Simulation summary

Hf2TaWC4 (space group Pmmn) was studied in DFT-PBEsol, where its volumetric mass density equals 14.20 g/cm³, its ΔE vs. competing phases equals 51 meV atom⁻¹ and its density of states at the Fermi energy equals 0.41 per eV per atom.
hexagonal Sc₂CBr (space group P6₃/mmc, no. 194) was studied in DFT (r2SCAN), where its compression modulus equals 88 GPa.
Within DFT (r2SCAN), a (310)-oriented surface of tetragonal Zr₂N (space group P4₂/mnm, no. 136) is found to have a vacuum work function of 3.75 eV.
MgZnS2 (space group Pna21) was studied in hybrid DFT (HSE06), where its average volume per atom equals 21.3 Å^3/atom.
Th3C2Bi2 (space group R-3m) was studied in r2SCAN+D4, where its average volume per atom equals 25.8 Å^3/atom.
rhombohedral La₂Rh (space group R3̄m, no. 166) was studied in DFT (r2SCAN) (remark: the magnetic order is undecided), where its magnetic moment per atom equals 0.14 Bohr magnetons per atom.
A (111)-oriented surface of cubic ZrCu₄Al (space group F4̄3m, no. 216) was studied in DFT (r2SCAN), where its surface energy equals 1.55 J m⁻².
Within DFT (r2SCAN), monoclinic HfTiO₄ (space group C2/c, no. 15) is found to have a ΔE vs. competing phases of 6 meV atom⁻¹.
Within hybrid DFT (HSE06), BaCuScSe3 (space group Cmcm) is found to have a calculated bandgap energy of 1.49 eV.
Within hybrid DFT (HSE06), InAs2O6 (space group R3c) is found to have a magnetic moment per atom of 0.00 Bohr magnetons per atom.
The (11-2) surface of Ni8GeSi7 (space group P-1) (no spin) was studied in DFT (r2SCAN), where its vacuum work function equals 5.15 eV.
Within DFT (r2SCAN), monoclinic InZr₂N₃ (space group P2₁/m, no. 11) is found to have a magnetic moment per atom of 0.00 Bohr magnetons per atom.